Relaxed structures from a DFT study of cyclo[C(CH3)(NCH3)N(CH3)Si] adsorbed on Ni(111)

They can include metastable forms and reference structures, such as a clean host or a free molecule. Learned potentials proposed many of the starting structures, and made any amorphous part.

A slab (C4H9N2Ni64Si, net moment 37.8 μB), relaxed in rev-vdW-DF2 with the first 32 atoms held:
80
Lattice="9.8909 0 0 -4.9455 8.5658 0 0 0 25" pbc="T T F"
Ni 0 0 6
Ni 2.473 0 6
Ni 4.946 0 6
Ni 7.418 0 6
Ni -1.236 2.141 6
Ni 1.236 2.141 6
Ni 3.709 2.141 6
Ni 6.182 2.141 6
Ni -2.473 4.283 6
Ni 0 4.283 6
Ni 2.473 4.283 6
Ni 4.946 4.283 6
Ni -3.709 6.424 6
Ni -1.236 6.424 6
Ni 1.236 6.424 6
Ni 3.709 6.424 6
Ni 0 1.428 8.019
Ni 2.473 1.428 8.019
Ni 4.946 1.428 8.019
Ni 7.418 1.428 8.019
Ni -1.236 3.569 8.019
Ni 1.236 3.569 8.019
Ni 3.709 3.569 8.019
Ni 6.182 3.569 8.019
Ni -2.473 5.71 8.019
Ni 0 5.71 8.019
Ni 2.473 5.71 8.019
Ni 4.946 5.71 8.019
Ni -3.709 7.852 8.019
Ni -1.236 7.852 8.019
Ni 1.236 7.852 8.019
Ni 3.709 7.852 8.019
Ni 1.238 0.691 10.006
Ni 3.713 0.713 10.032
Ni 6.191 0.71 10.03
Ni 8.665 0.698 10.034
Ni 0.003 2.85 10.023
Ni 2.502 2.893 10.01
Ni 4.953 2.862 10.024
Ni 7.415 2.86 10.009
Ni -1.22 4.977 10.048
Ni 3.703 5.003 10.049
Ni 6.183 5.008 10.028
Ni -2.455 7.129 10.027
Ni 1.23 4.982 10.06
Ni 0.025 7.118 10.062
Ni 2.462 7.126 10.051
Ni 4.95 7.161 10.051
Ni 1.372 2.095 11.91
Ni 3.746 2.143 12.022
Ni 6.153 2.138 12.028
Ni 8.535 2.116 12.011
Ni 4.947 4.288 12.026
Ni 7.375 4.282 12.019
Ni -3.705 6.442 12.034
Ni -1.249 6.406 12.014
Ni 3.763 6.468 12.006
Ni -2.439 8.538 12.031
Ni 0.01 8.548 12.028
Ni 2.454 8.547 12.031
Ni 0.019 0.068 12.193
Ni -0.066 4.202 12.187
Ni 2.459 4.28 12.157
Ni 1.252 6.381 12.172
Si 0.085 2.108 13.624
N 1.659 5.195 13.675
C 0.404 4.573 14.09
H -0.68 6.462 14.274
H 3.446 6.108 14.353
N 0.527 3.291 14.801
C -0.554 5.51 14.818
C 2.585 5.56 14.768
H -1.54 5.036 14.932
H 2.963 4.656 15.273
H 2.078 6.213 15.5
H -0.174 5.763 15.827
C 0.553 3.194 16.255
H 0.714 2.14 16.526
H -0.39 3.526 16.722
H 1.377 3.784 16.685

A slab (C4H9N2Ni64Si, net moment 38.1 μB), relaxed in rev-vdW-DF2 with the first 32 atoms held:
80
Lattice="9.8909 0 0 -4.9455 8.5658 0 0 0 25" pbc="T T F"
Ni 0 0 6
Ni 2.473 0 6
Ni 4.946 0 6
Ni 7.418 0 6
Ni -1.236 2.141 6
Ni 1.236 2.141 6
Ni 3.709 2.141 6
Ni 6.182 2.141 6
Ni -2.473 4.283 6
Ni 0 4.283 6
Ni 2.473 4.283 6
Ni 4.946 4.283 6
Ni -3.709 6.424 6
Ni -1.236 6.424 6
Ni 1.236 6.424 6
Ni 3.709 6.424 6
Ni 0 1.428 8.019
Ni 2.473 1.428 8.019
Ni 4.946 1.428 8.019
Ni 7.418 1.428 8.019
Ni -1.236 3.569 8.019
Ni 1.236 3.569 8.019
Ni 3.709 3.569 8.019
Ni 6.182 3.569 8.019
Ni -2.473 5.71 8.019
Ni 0 5.71 8.019
Ni 2.473 5.71 8.019
Ni 4.946 5.71 8.019
Ni -3.709 7.852 8.019
Ni -1.236 7.852 8.019
Ni 1.236 7.852 8.019
Ni 3.709 7.852 8.019
Ni 1.25 0.709 10.025
Ni 3.726 0.706 10.017
Ni 8.662 0.702 10.016
Ni 0.015 2.858 10.012
Ni 2.488 2.852 10.006
Ni 7.418 2.852 10.04
Ni 1.236 5.005 10.014
Ni 3.722 4.991 10.044
Ni -2.464 7.126 10.021
Ni 0.014 7.132 10.037
Ni 2.471 7.136 10.021
Ni 4.958 7.131 10.01
Ni 6.19 0.741 10.073
Ni 4.962 2.864 10.064
Ni -1.259 4.979 10.06
Ni 6.17 4.978 10.072
Ni 0.035 0.002 12.022
Ni 7.436 0 12.023
Ni -1.161 2.105 11.974
Ni 1.26 2.123 12.018
Ni 3.701 2.098 11.977
Ni 2.403 4.249 12.021
Ni 0.004 4.275 12.014
Ni -1.214 6.421 12.018
Ni -3.688 6.463 12.003
Ni 3.727 6.507 12.036
Ni -2.448 8.554 12.022
Ni 0.019 8.554 12.032
Ni -2.444 4.248 12.145
Ni 1.256 6.414 12.066
Ni 6.237 2.117 12.182
Ni 4.905 4.301 12.199
N 6.841 3.231 13.721
Si 3.244 5.287 13.79
C 6.009 4.328 14.004
N 4.617 4.054 14.164
H 8.428 1.999 14.35
H 4.812 1.949 14.503
H -2.33 5.723 14.636
H 3.174 2.621 14.728
H 5.898 6.357 14.739
C 7.795 2.802 14.758
C 4.246 2.815 14.879
C 6.521 5.461 14.873
H -1.443 3.623 15.093
H 7.242 2.399 15.627
H 6.454 5.16 15.937
H 4.444 2.953 15.957

A slab (C4H9N2Ni64Si, net moment 38.1 μB), relaxed in rev-vdW-DF2 with the first 32 atoms held:
80
Lattice="9.8909 0 0 -4.9455 8.5658 0 0 0 25" pbc="T T F"
Ni 0 0 6
Ni 2.473 0 6
Ni 4.946 0 6
Ni 7.418 0 6
Ni -1.236 2.141 6
Ni 1.236 2.141 6
Ni 3.709 2.141 6
Ni 6.182 2.141 6
Ni -2.473 4.283 6
Ni 0 4.283 6
Ni 2.473 4.283 6
Ni 4.946 4.283 6
Ni -3.709 6.424 6
Ni -1.236 6.424 6
Ni 1.236 6.424 6
Ni 3.709 6.424 6
Ni 0 1.428 8.019
Ni 2.473 1.428 8.019
Ni 4.946 1.428 8.019
Ni 7.418 1.428 8.019
Ni -1.236 3.569 8.019
Ni 1.236 3.569 8.019
Ni 3.709 3.569 8.019
Ni 6.182 3.569 8.019
Ni -2.473 5.71 8.019
Ni 0 5.71 8.019
Ni 2.473 5.71 8.019
Ni 4.946 5.71 8.019
Ni -3.709 7.852 8.019
Ni -1.236 7.852 8.019
Ni 1.236 7.852 8.019
Ni 3.709 7.852 8.019
Ni 1.235 0.71 10.025
Ni 3.713 0.703 10.016
Ni 8.65 0.708 10.018
Ni -0.004 2.853 10.008
Ni 2.469 2.859 10.011
Ni 4.957 2.854 10.04
Ni -1.239 4.991 10.046
Ni 1.247 5.005 10.014
Ni -2.474 7.132 10.012
Ni 0.01 7.136 10.023
Ni 2.468 7.133 10.036
Ni 4.947 7.128 10.021
Ni 6.187 0.741 10.071
Ni 7.413 2.864 10.065
Ni 3.742 4.981 10.061
Ni 6.204 4.979 10.073
Ni 2.455 0.003 12.024
Ni 4.945 0.001 12.022
Ni -1.211 2.099 11.981
Ni 1.23 2.124 12.019
Ni 3.65 2.109 11.972
Ni 0.087 4.249 12.025
Ni 2.484 4.279 12.013
Ni 3.7 6.425 12.019
Ni -3.716 6.465 12.004
Ni -1.241 6.507 12.042
Ni 2.469 8.556 12.032
Ni 4.937 8.556 12.023
Ni 4.933 4.254 12.145
Ni 1.231 6.416 12.065
Ni 6.144 2.116 12.183
Ni -2.419 4.299 12.199
N 5.526 3.231 13.717
Si -0.771 5.276 13.795
C 6.358 4.325 14.006
N -2.142 4.045 14.166
H 3.916 2.017 14.328
H 7.543 1.944 14.515
H 4.808 5.724 14.636
H -0.706 2.608 14.732
C 4.56 2.808 14.746
H -3.418 6.349 14.755
C 8.115 2.807 14.886
C 5.845 5.454 14.879
H 3.917 3.636 15.083
H 5.101 2.389 15.614
H 5.902 5.146 15.941
H 7.921 2.951 15.963

A slab (C4H9N2Ni64Si, net moment 37.7 μB), relaxed in rev-vdW-DF2 with the first 32 atoms held:
80
Lattice="9.8909 0 0 -4.9455 8.5658 0 0 0 25" pbc="T T F"
Ni 0 0 6
Ni 2.473 0 6
Ni 4.946 0 6
Ni 7.418 0 6
Ni -1.236 2.141 6
Ni 1.236 2.141 6
Ni 3.709 2.141 6
Ni 6.182 2.141 6
Ni -2.473 4.283 6
Ni 0 4.283 6
Ni 2.473 4.283 6
Ni 4.946 4.283 6
Ni -3.709 6.424 6
Ni -1.236 6.424 6
Ni 1.236 6.424 6
Ni 3.709 6.424 6
Ni 0 1.428 8.019
Ni 2.473 1.428 8.019
Ni 4.946 1.428 8.019
Ni 7.418 1.428 8.019
Ni -1.236 3.569 8.019
Ni 1.236 3.569 8.019
Ni 3.709 3.569 8.019
Ni 6.182 3.569 8.019
Ni -2.473 5.71 8.019
Ni 0 5.71 8.019
Ni 2.473 5.71 8.019
Ni 4.946 5.71 8.019
Ni -3.709 7.852 8.019
Ni -1.236 7.852 8.019
Ni 1.236 7.852 8.019
Ni 3.709 7.852 8.019
Ni 1.254 0.71 10.038
Ni 8.641 0.718 10.002
Ni 4.945 2.842 10.03
Ni 7.419 2.845 10.027
Ni 0.002 2.855 10.024
Ni 2.482 2.857 10.028
Ni 1.249 4.996 10.025
Ni 6.189 4.96 9.977
Ni 4.957 7.145 10.012
Ni -2.451 7.152 10.022
Ni 3.71 0.696 10.066
Ni 6.163 0.687 10.074
Ni -1.232 5.025 10.066
Ni 3.731 5.017 10.065
Ni 0.014 7.136 10.054
Ni 2.509 7.135 10.054
Ni -3.631 6.312 11.899
Ni 7.426 0.013 12.033
Ni -0.04 0.108 11.997
Ni 3.714 2.149 12.015
Ni 6.185 2.126 12.033
Ni -1.241 2.167 12.026
Ni 1.243 2.181 12.022
Ni -2.443 4.254 12.025
Ni 0.028 4.285 12.023
Ni 2.511 4.292 12.037
Ni 4.977 4.251 12.032
Ni 1.329 6.393 12.008
Ni 2.396 0.018 12.183
Ni -1.201 6.436 12.158
Ni 3.803 6.448 12.2
Ni 0.015 8.526 12.188
Si 5.553 7.386 13.618
N -0.852 7.592 13.68
C -2.025 8.362 14.09
H 4.017 1.673 14.291
H 0.815 6.487 14.381
C 3.248 1.091 14.827
C -0.099 6.953 14.781
N -3.079 7.61 14.786
H 2.346 1.711 14.931
H -0.707 6.17 15.262
H 0.195 7.708 15.531
H 3.645 0.885 15.839
C -3.167 7.546 16.24
H 5.89 6.881 16.506
H -2.248 7.132 16.682
H -3.357 8.532 16.699

A slab (C4H9N2Ni64Si, net moment 37.7 μB), relaxed in rev-vdW-DF2 with the first 32 atoms held:
80
Lattice="9.8909 0 0 -4.9455 8.5658 0 0 0 25" pbc="T T F"
Ni 0 0 6
Ni 2.473 0 6
Ni 4.946 0 6
Ni 7.418 0 6
Ni -1.236 2.141 6
Ni 1.236 2.141 6
Ni 3.709 2.141 6
Ni 6.182 2.141 6
Ni -2.473 4.283 6
Ni 0 4.283 6
Ni 2.473 4.283 6
Ni 4.946 4.283 6
Ni -3.709 6.424 6
Ni -1.236 6.424 6
Ni 1.236 6.424 6
Ni 3.709 6.424 6
Ni 0 1.428 8.019
Ni 2.473 1.428 8.019
Ni 4.946 1.428 8.019
Ni 7.418 1.428 8.019
Ni -1.236 3.569 8.019
Ni 1.236 3.569 8.019
Ni 3.709 3.569 8.019
Ni 6.182 3.569 8.019
Ni -2.473 5.71 8.019
Ni 0 5.71 8.019
Ni 2.473 5.71 8.019
Ni 4.946 5.71 8.019
Ni -3.709 7.852 8.019
Ni -1.236 7.852 8.019
Ni 1.236 7.852 8.019
Ni 3.709 7.852 8.019
Ni 3.716 0.677 9.977
Ni 8.667 0.713 10.025
Ni 2.484 2.862 10.012
Ni 4.967 2.869 10.022
Ni 1.222 5.001 10.002
Ni 3.727 4.993 10.038
Ni -2.473 7.125 10.03
Ni 0.001 7.128 10.027
Ni 2.475 7.138 10.024
Ni 4.955 7.14 10.028
Ni 1.258 0.734 10.065
Ni 6.186 0.742 10.066
Ni 0.036 2.852 10.054
Ni 7.431 2.853 10.054
Ni -1.256 4.97 10.074
Ni 6.183 4.978 10.066
Ni 3.787 2.029 11.899
Ni 0.038 0.009 12.036
Ni 7.446 0.002 12.023
Ni -1.144 2.11 12.008
Ni 0.008 4.296 12.033
Ni 2.433 4.391 11.997
Ni -3.704 6.432 12.015
Ni -1.234 6.408 12.033
Ni 1.232 6.45 12.026
Ni 3.715 6.464 12.022
Ni -2.442 8.533 12.032
Ni 0.029 8.537 12.025
Ni 1.329 2.164 12.2
Ni 6.216 2.152 12.158
Ni 7.432 4.243 12.189
Ni 4.868 4.3 12.182
Si 3.078 3.101 13.618
N 6.563 3.308 13.68
C 5.39 4.079 14.089
H -3.404 5.956 14.29
H 8.227 2.201 14.383
C 7.314 2.668 14.782
N 4.337 3.327 14.786
C 5.716 5.375 14.824
H 4.814 5.995 14.924
H 6.704 1.885 15.261
H 7.607 3.422 15.533
H 6.109 5.17 15.839
C 4.245 3.271 16.24
H 3.415 2.601 16.507
H 5.165 2.864 16.687
H 4.047 4.257 16.694
